PBEsol gives C1 Ge1 Si6 (Pm) a smallest first-neighbour distance of carbon of 1.978 Å and a longest center-to-vertex distance in the C coordination polyhedron of 2.120 Å.
PBEsol predicts that C5 Ti3 W3 (Cm) has a smallest first-neighbour distance of carbon of 2.022 Å and a longest center-to-vertex distance in the C coordination polyhedron of 2.190 Å.
PBEsol predicts that Ta2WC3 (C2/m) has a smallest first-neighbour distance of carbon of 2.191 Å and a longest center-to-vertex distance in the C coordination polyhedron of 2.222 Å.
PBEsol predicts that C7 Ta4 Ti3 (Cm) has a smallest first-neighbour distance of carbon of 2.140 Å and a longest center-to-vertex distance in the C coordination polyhedron of 2.234 Å.
PBE predicts that C1 In1 N2 Ti2 (Cm) has a smallest first-neighbour distance of carbon of 2.083 Å and a longest center-to-vertex distance in the C coordination polyhedron of 2.305 Å.
PBEsol predicts that Ta3Nb3C2N4 (Cm) has a smallest first-neighbour distance of carbon of 2.170 Å and a longest center-to-vertex distance in the C coordination polyhedron of 2.219 Å.
PBE predicts that C4 Mo1 Si3 (Cm) has a smallest first-neighbour distance of carbon of 1.858 Å and a longest center-to-vertex distance in the C coordination polyhedron of 2.123 Å.
PBE gives ordered Sn0.125Si0.875C (Pm) a smallest first-neighbour distance of carbon of 1.829 Å and a longest center-to-vertex distance in the C coordination polyhedron of 2.137 Å.
PBEsol gives Nb3CN2 (C2/m) a smallest first-neighbour distance of carbon of 2.180 Å and a longest center-to-vertex distance in the C coordination polyhedron of 2.204 Å.
PBE predicts that Al8C3Si3 (Cm) has a smallest first-neighbour distance of carbon of 1.964 Å and a longest center-to-vertex distance in the C coordination polyhedron of 2.177 Å.
PBE predicts that C1 Na2 O3 (C2/m) has a smallest first-neighbour distance of carbon of 1.301 Å and a longest center-to-vertex distance in the C coordination polyhedron of 1.302 Å.
PBEsol predicts that Ag2 C4 N4 S4 Zn1 (C2/c) has a smallest first-neighbour distance of carbon of 1.176 Å and a longest center-to-vertex distance in the C coordination polyhedron of 1.178 Å.